Calculated properties

| Compound | Space group | measured | Functional | ΔH$_{f}$ [eV per atom] |
|---|---|---|---|---|
| cubic HfO$_{2}$ | Fm-3m, cubic | HfO2 (phase not stated): formation enthalpy = -1140 kJ/mol, or -3.94 eV/atom (298 K) | MACE-MPA-0 (machine-learned potential) | -3.7 |